Calculated properties

La2AgAu (Amm2)
functional: vdW-DF-C09
density of states within about 0.2 eV of the Fermi level: 0.854 states/eV per atom
mean Fermi velocity: 3.281 10⁵ m/s

PtCuAl2 (Fm-3m)
functional: r2SCAN+rVV10
density of states within about 0.2 eV of the Fermi level: 0.205 states/eV per atom
mean Fermi velocity: 11.92 10⁵ m/s

Cr2AlB (P63/mmc)
functional: optB86b-vdW
density of states within about 0.2 eV of the Fermi level: 0.883 states/eV per atom

ScHfZr3 (Cm), +1.6% biaxial strain in the (001) plane
functional: vdW-DF2
density of states within about 0.2 eV of the Fermi level: 1.645 states/eV per atom
energy relative to the unstrained cell: 4.509 meV/atom
mean in-plane stress, positive in tension: 1.852 GPa

CoSi (Pnma), +0.5% strain applied along the [010] axis
functional: optB86b-vdW
density of states within about 0.2 eV of the Fermi level: 0.592 states/eV per atom

Mo2SSe2Te (P3m1)
functional: LDA (VWN)
density of states within about 0.2 eV of the Fermi level: 0.417 states/eV per atom

TiNbMoCu (F-43m)
functional: DFT-r2SCAN
density of states within about 0.2 eV of the Fermi level: 0.945 states/eV per atom
mean Fermi velocity: 3.484 10⁵ m/s

YW2B6 (P6/mmm)
functional: DFT-r2SCAN
density of states within about 0.2 eV of the Fermi level: 0.420 states/eV per atom